Calculated properties

rev-vdW-DF2 run on cyclo-CCH(O)CHCHCH adsorbed on Ru(101̄5) finished: smallest bond length between O of the adsorbate and Ru of the surface = 2.07 angstrom, smallest bond length between C of the adsorbate and Ru of the surface = 2.04 angstrom, length of the O–C bond in the adsorbed state = 1.42 angstrom, largest C-C bond length inside the adsorbate = 1.54 angstrom